r2SCAN+rVV10 gives Pb(111) in contact with Sn-ended 211 MAX-type Zr2SnC(0001) (remark: the work of adhesion missed its lab check) an interface spacing of 3.05 Å.
Measurements on LaMg (Pm-3m) find a Sommerfeld coefficient of 6.8 mJ/(mol K²) (specific heat). r2SCAN meta-GGA predicts that CsCl-type LaMg has an electronic DOS g(EF) of 0.91 per eV per atom, a γ_bare of 4.30 mJ/(mol K²) and a density of 4.29 g/cm^3.
HSE06 hybrid DFT gives monoclinic Cs8Au3I4 (space group C2/m) a computed smallest direct band-gap energy Eg,dir of 0.57 eV and a computed band gap including spin-orbit coupling of 0.39 eV.
r2SCAN meta-GGA gives orthorhombic CaIrIn4 (space group Pmma) a magnitude of the Ir quadrupole coupling constant of 23.9 MHz and a highest Ir NQR frequency of 12.3 MHz.